First-principles data

crystal  space group  functional  theoretical electronic band gap [eV]
Cs2PtC2  P-3m1  DFT (PBE)  1.21